According to r²SCAN, Mg1 Mn1 N2 (Pnma, #62) has a volume of 11 Å3/atom.